DFT results

ordered TiPtSn0.25Si0.75 (P-43m, No. 215) by hybrid DFT (HSE06) (remark: doubtful: it includes the strain energy of another functional's geometry) -> energy of mixing from TiPtSn and TiPtSi in the F-43m structure 23.47 meV/atom